Crystal  Space group  System  Theory  Remark  Result
rock-salt HfN  Fm-3m  -  PBEsol  -  density of states within about 0.4 eV of the Fermi level 0.291 states/eV per atom
Au1 Cl2 Cs4 H1  P2/m, no. 10  tellurium at the chlorine position (Te_Cl) (site 1 of 2), substitution level 1/8  HISS  -  calculated widest gap near the Fermi level 2.080 eV; calculated gap between filled and empty levels 1.373 eV; net spin moment of the cell 1 μB; largest spin moment on one atom 0.807 μB
Ag1 Al4 Ge2 La1  R-3m, no. 166  (10-10) slab, 3.7 Å slab  HISS  doubtful: it includes the strain energy of another functional's geometry  surface energy 1.21 J/m²
Ag4 Cu3  I4mm, no. 107  (1 0 0) slab, 5.6 Å slab  HSE06  doubtful: it includes the strain energy of another functional's geometry  surface energy 0.98 J/m²